{"compound": "Ba4H4Se4I3Br", "space_group": "Cm, No. 8", "method": "HSE06", "remark": "doubtful: it includes the strain energy of another functional's geometry", "mixing energy relative to BaHSeI and BaHSeBr in the P63mc structure [meV/atom]": 2.367}